{"formula": "In2Sb2Te5Se", "sg": "Pm, No. 6", "xc": "PET-MAD-S 1.6 (machine-learned potential)", "remark": "doubtful: it includes the strain energy of another functional's geometry", "energy of mixing from InSbTe3 and InSbSe3 in the R3m structure [meV/atom]": -3.311}